Simulation summary

With GGA-PBEsol, we obtain for (La, W) co-doped anatase TiO2 (2 La_Ti + 1 W_Ti in 8 f.u.) (space group P1, fully optimized lattice, most stable atomic arrangement found, axes referred to ideal anatase with a ≤ b) (remark: the same calculation in PBEsol on the r2SCAN+rVV10 structure missed its lab check; the anatase cell is probably only metastable; the anatase cell is partly reconstructed) an optical permittivity along b of 4.96.